| compound | system | method | remark | result |
|---|---|---|---|---|
| bare W(110) | tetrakis(ethylmethylamido)hafnium adsorbed on a full inhibitor layer of butanal (bound by butanal → C4H7O* + ½ H2; 4.0 per nm²), 1.48 nm² cell, gas at 10 Pa | transition-state theory on r2SCAN+rVV10 | not checked against measurements; with estimated vibrations | log10 of the equilibrium site occupancy (fraction of sites) by the intact molecule at 250 °C, neglecting reactions -10.3 |
| a-Al₂O₃ with an OH site density of 7.2 sites/nm² | Mo(CO)6 adsorbed on a full inhibitor layer of acetic acid (bound by AcOH + OH* → C2H3O2* + H2O; 5.4 per nm²), less one molecule per cell,, in-plane cell area 1.11 nm², pressure of the gas 10 Pa | transition-state theory on rev-vdW-DF2//r2SCAN+rVV10 | not checked against measurements; one patch of a glass that a learned potential made; the reference layer relaxed to a lower form; the slab has a lower form; with estimated vibrations | log10 of the equilibrium site occupancy (fraction of sites) by the intact molecule at 250 °C, neglecting reactions -8.0 |
| clean TiN(100) | MoO2Cl2 adsorbed on a full inhibitor layer of acetylacetone (enol) (bound by Hacac → C5H7O2* + ½ H2; 3.4 per nm²), in-plane cell area 1.78 nm², pressure of the gas 10 Pa | transition-state theory on optB88-vdW//r2SCAN+rVV10 | not checked against measurements; the adsorbed precursor is ionized, so this holds only at about one per cell; with estimated vibrations | log10 of the equilibrium site occupancy (fraction of sites) by the intact molecule at 400 °C, neglecting reactions -5.4 |
| amorphous Si3N4 with 4.3 NH2 and 4.3 NH per nm² | (cyclopentadienyl)tris(dimethylamido)hafnium adsorbed on a full inhibitor layer of pivalic acid (bound by tBuCOOH + NH2* → C5H9O2* + NH3; 3.4 per nm²), less one molecule per cell,, 1.16 nm² cell, gas at 10 Pa | transition-state theory on HSE06-D3(BJ)//r2SCAN+rVV10 | not checked against measurements; one patch of a glass that a learned potential made; the slab has a lower form; with estimated vibrations | log10 of the equilibrium site occupancy (fraction of sites) by the intact molecule at 250 °C, neglecting reactions -7.8 |
| clean Mo(110) | Mo(C6H6)2 adsorbed on a full inhibitor layer of aniline (bound by aniline → C6H6N* + ½ H2; 2.6 per nm²), in-plane cell area 1.54 nm², pressure of the gas 10 Pa | transition-state theory on rev-vdW-DF2//r2SCAN+rVV10 | not checked against measurements; a structure isn't fully relaxed; with estimated vibrations | log10 of the equilibrium site occupancy (fraction of sites) by the intact molecule at 250 °C, neglecting reactions -8.1 |
| a-SiO₂ with an OH site density of 4.1 sites/nm² | tetraisopropoxohafnium adsorbed on a full inhibitor layer of bis(dimethylamino)dimethylsilane (bound by SiMe2(NMe2)2 + H* → SiC4H12N* + C2H7N; 2.1 per nm²), less one molecule per cell,, in-plane cell area 1.45 nm², pressure of the gas 10 Pa | transition-state theory on ωB97M-V//r2SCAN+rVV10 | not checked against measurements; crowded by its periodic images; one patch of a glass that a learned potential made; the reference layer relaxed to a lower form; the slab has a lower form; with estimated vibrations | log10 of the equilibrium site occupancy (fraction of sites) by the intact molecule at 250 °C, neglecting reactions -4.2 |
| clean Ru(0001) | AlCl3 adsorbed on a full inhibitor layer of aniline (bound by aniline → C6H6N* + ½ H2; 1.9 per nm²), less one molecule per cell,, in-plane cell area 1.57 nm², pressure of the gas 10 Pa | transition-state theory on rev-vdW-DF2//r2SCAN+rVV10 | not checked against measurements; with estimated vibrations | log10 of the equilibrium site occupancy (fraction of sites) by the intact molecule at 250 °C, neglecting reactions 0.0 |
| clean Cu(111) | tricarbonyl(trimethylenemethane)ruthenium adsorbed on a full inhibitor layer of butylphosphonic acid (bound by BuPO3H2 → PC4H10O3* + ½ H2; 5.4 per nm²), less one molecule per cell,, in-plane cell area 1.48 nm², pressure of the gas 10 Pa | transition-state theory on optB88-vdW//r2SCAN+rVV10 | not checked against measurements; the reference layer relaxed to a lower form; with estimated vibrations | log10 of the equilibrium site occupancy (fraction of sites) by the intact molecule at 250 °C, neglecting reactions -8.9 |